Computed values

[r2SCAN ΔSCF on r2SCAN+rVV10 geometries] TiN(111), with a full layer of O in the places of the next N, and H on one O in three, N atom (in C6H20N3Sn, which has no bond to the surface; bonded to H, 2 C and Sn; donating an H bond to O; one of 2 alike) of reacted Sn(NMe2)4 (split into C6H20N3Sn (with H2 from the slab, with no bond to the surface) and C2H7N (with H from the slab, with no bond to the surface)), coverage 1.08 per nm² (remark: its lab check passed, but had no case like this; an idealized termination; other products may be lower; the hole is probably overscreened in this small cell): nitrogen 1s electron binding energy below the Fermi level after calibration against a single experimental peak = 400.39 eV, ΔEB(N 1s) relative to the substrate line = 3.17 eV, final-state contribution to the N 1s core-level shift relative to the substrate peak = 2.25 eV
[ωB97M-V//ωB97X-D3(BJ)] gaseous Ir(thd), name: (2,2,6,6-tetramethyl-3,5-heptanedionato)iridium: Ir 5d component of the MO emptied upon vertical ionization = 74 %, Ir 6s component of the MO emptied upon vertical ionization = 23 %, rms radius of the orbital vacated by ionization without geometry relaxation = 1.3 Å
[RPBE//r2SCAN+rVV10] O/ML-MoS2 at 2.9 O per nm², reaction 1/2 O2(g) → O(surface), periodic surface cell, 1.40 nm² in area (remark: not checked against measurements; this coverage is unstable against its neighbours, or a lower structure was missed): average reaction energy from zero to this coverage = -0.23 eV, mean energy of reaction for raising the coverage from 0.7 per nm² to this value = -0.22 eV
[PBEsol] metal–insulator–metal stack of a-Al2O3 between Mo(110) electrodes, with 6.2 more O atoms per nm², interface no. 1 (remark: one small model of the interface; the same calculation in HSE06 failed its lab check on electron barriers): hole barrier height from the Fermi level to the oxide VBM = 2.60 eV
[ωB97M-V//ωB97X-D3(BJ)] dissociative ionization of gaseous HONO into NO2 + H⁺ + 2 e⁻ by electron impact, parent molecule: nitrous acid: minimum energy thermochemically required for the reaction at 0 K = 16.80 eV
[ωB97M-V/SMD//B3LYP-D4] transformation of HCl plus SiF2(OH)(OSiH3) into SiH3(OH) plus SiF2Cl(OH) under aqueous conditions, 1 mol dm⁻³ in pure water, undissociated forms, no explicit solvent (remark: checked against only a few measurements): ΔG_rxn at 25 °C = 25.8 kJ mol⁻¹, electronic reaction energy = 28.0 kJ mol⁻¹
[PBE0-D3(BJ)//ωB97X-D3(BJ)] gaseous Co(CO)2(NO)(NH3), name: amminedicarbonyl(nitrosyl)cobalt (remark: not checked against measurements): first vertical ionization energy = 7.34 eV, adiabatic ionisation energy = 6.87 eV
[PBEsol] a single Cu adatom at an A step (with a square microfacet), with Ru in every second site of its edge, of Cu(111) (remark: the same calculation in r2SCAN+rVV10 missed its lab check on barriers; the added element's arrangement is assumed): activation energy for adatom hopping on the upper terrace = 0.094 eV, step-edge diffusion barrier (hopping along the step's foot) = 0.450 eV, barrier for adatom descent by rolling over the step edge, from the upper-edge site = 0.400 eV, ΔEES for the hopping mechanism, ETS(descent) − ETS(terrace) = 0.137 eV, step-edge exchange barrier for downward transport, referenced to the adatom at the upper edge = 0.145 eV, additional step-edge barrier for exchange descent, taken as descent saddle energy minus terrace saddle energy = -0.118 eV
[LDA] anatase polymorph of TiO2 with substitution of 1 Ti by P and 1 O by N in every 8 formula units, energetically preferred among sampled configurations, mechanically free, P1 structure (remark: not checked against measurements): calculated E_gap = 1.98 eV
[ωB97M-V//r2SCAN+rVV10] 1,3-dimethylimidazol-2-ylidene adsorbed on amorphous Al2O3 with 7.2 OH per nm², molecular adsorption, coverage 0.90 nm⁻² (remark: not checked against measurements; one small patch, and a learned potential made the glass; the surface is metastable, as it has a lower form): adsorption energy (negative if bound) = -1.93 eV
[scalar-relativistic MP2] an isolated pair of neutral K and Fe atoms, lowest electronic state found, relative to the separate atoms (remark: not checked against measurements): pair interaction energy at an interatomic distance of 0.5 Å = 951.8 eV, pair interaction energy at an interatomic distance of 0.6 Å = 528.5 eV, pair interaction energy at an interatomic distance of 0.7 Å = 286.8 eV, pair interaction energy at an interatomic distance of 0.8 Å = 164.5 eV, pair interaction energy at an interatomic distance of 0.9 Å = 100.6 eV, pair interaction energy at an interatomic distance of 1 Å = 64.17 eV
[r2SCAN on HSE06 geometries] anatase TiO2 (I41/amd), vacancy of Ti, charge -3, spin 1/2, about C2v symmetry, nucleus: Ti with 6 O at 1.80 to 2.16 Å, 1.98 Å from the atom with the most spin, mean of 2 alike (remark: this charge is never the stable one; in a test radical the isotropic part was over 25% off the all-electron value): isotropic hyperfine parameter a for ⁴⁷Ti = 6.65 MHz, axial component of the ⁴⁷Ti hyperfine tensor, (A∥ − a_iso)/2 = -0.22 MHz
[ωB97M-V//ωB97X-D3(BJ)] gas-phase dissociation tBuCOOH → tBu + HOCO, parent molecule: pivalic acid (remark: not checked against measurements): bond dissociation energy D_0 = 3.86 eV
[r2SCAN+rVV10//rev-vdW-DF2] NH2NH adsorbed on the (111) face of rhodium with an existing adlayer of 1.9 acac/nm², 1.57 nm² cell, acac: acetylacetonate (remark: the same calculation in rev-vdW-DF2 missed its lab check on clean surfaces; the slab's lower magnetic state isn't used): formation energy relative to NH3(g) and H2(g) = 0.38 eV
[PBEsol on HSE06 geometries] 4H-CSi (P6_3mc, no. 186), defect pair of substitutional fluorine on the carbon site and substitutional nitrogen on the carbon site (FC–NC), 4H polytype, charge +1, spin 1/2, on the hexagonal site of C and the quasi-cubic site of C, about C1 symmetry, nucleus: C with 4 Si at 1.86 to 1.90 Å, 1.86 Å from the atom with the most spin (remark: this charge is never the stable one): ¹³C Fermi contact term a = 27.6 MHz, dipolar ¹³C hyperfine coupling constant T (A∥ = a_iso + 2T) = 3.71 MHz, Voronoi spin population of the atom = 0.051 electrons
[transition-state theory on r2SCAN+rVV10] a-Si3N4 slab terminated by NH2 (4.3 nm⁻²) and NH (4.3 nm⁻²), reaction N-H* + HfCp2Me2 → N-Hf(C5H5)2Me* + CH4 (HfCp2Me2 = bis(cyclopentadienyl)dimethylhafnium), 1.16 nm² surface unit cell, gas-phase pressure of 10 Pa (remark: not checked against measurements; its edge-sharing tetrahedra may be unusually reactive; one patch of a glass that a learned potential made; the slab has a lower form): Arrhenius activation energy of the gaseous product's desorption step, 250 °C = 0.09 eV, log10 of the prefactor of desorption of the gaseous product in s⁻¹ at 250 °C = 13.5, decadic logarithm of the rate constant for release of the gaseous product from the surface in s⁻¹ at 250 °C = 12.7